Computed values

Calculations on an O atom (bonded to 1 In, 2 Ga and 1 Zn; 3.06 Å from the defect) at an O vacancy holding one H (charge -1; as H on metal; the missing O was bonded to 1 Ga and 2 Zn; nearest metals Zn at 1.3 Å, Zn at 1.6 Å, Ga at 1.7 Å, In at 3.1 Å and Zn at 3.5 Å) in amorphous InGaZnO4 of low density (5.24 g/cm³) with HSE06 on r2SCAN geometries (remark: such values missed their lab check; a learned potential made the glass; metals trap two of the electrons, and in HSE06 such forms are almost never as stable as charge +1) yield a ¹⁷O quadrupole coupling constant (C_Q) of 2.98 MHz.